Computed values

monoclinic Ni₂La₃Si₄ (C2/m) by r²SCAN -> color coordinate L* 71, redness (a*) 0.00, b* -2, chroma C* 2
rhombohedral ordered Ba₀.₇₅Sr₀.₂₅Mg₂ (R3m) by r²SCAN -> color coordinate L* 84, redness (a*) 7, b* 10, chroma C* 12